First-principles data

r²SCAN on HSE06 geometries gives a Si–H defect pair (Si$_{Zr}$–H$_{i}$) in monoclinic ZrO$_2$ (P2$_1$/c, #14) (charge 0, spin 1/2, about C1 symmetry, nucleus: Zr with 7 O at 2.04 to 2.27 Å, 3.37 Å from the atom with the most spin) (remark: this charge is never the stable one; the isotropic part lacks core polarization; in a test radical the isotropic part was over 25% off the all-electron value) an axial ⁹¹Zr hyperfine coupling b (A∥ = a + 2b) of -1.07 MHz.
PBEsol on HSE06 geometries gives a Sc–Ti defect pair (Sc$_{Hf}$–Ti$_{Hf}$) in ordered Hf$_{0.5}$Zr$_{0.5}$O$_2$ (Pc, #7) (polar orthorhombic phase, Hf and Zr in alternate (001) planes, charge 0, spin 1/2, about C1 symmetry, nucleus: Zr with 7 O at 2.03 to 2.26 Å, 3.16 Å from the atom with the most spin) (remark: hardly checked against measurements for such a metal; a lower, rearranged state exists; the isotropic part lacks core polarization) an axial ⁹¹Zr hyperfine coupling b (A∥ = a + 2b) of -0.47 MHz.